{"compound": "tetragonal BaAg2S2", "space_group": "I4/mmm", "method": "DFT-PBEsol", "remark": "doubtful", "average high-frequency dielectric constant": 8.704, "isotropically averaged refractive index n(λ → ∞)": 2.950}
{"compound": "trigonal HfTi2Te6", "space_group": "P-31m", "system": "(0001)-plane biaxial strain: -3%", "method": "HSE06+D3(BJ)", "computed VBM–CBM gap [eV]": 0.00}
{"compound": "CsRb2InBrCl3", "space_group": "Pm", "method": "DFT-HSE06", "remark": "doubtful", "hole effective mass mh* harmonically averaged over directions [m₀]": 2.477}
{"compound": "tetragonal Mo2RuNi", "space_group": "I4/mmm", "method": "DFT-PBEsol", "electronic density of states near the Fermi level (within about 0.2 eV) [states/eV per atom]": 0.533, "Fermi velocity averaged over the Fermi surface [10⁵ m/s]": 6.285, "GH [GPa]": 131.9, "modulus of elasticity (Hill average) [GPa]": 343.0, "Drude ħω_p (rms average over x, y and z) [eV]": 6.766, "ħω_p,ab [eV]": 7.114}